DFT-r2SCAN gives HgRb2Se2 (C2/m, #12) a Rb-site bond length averaged over the 8 nearest neighbours of 3.669 Å.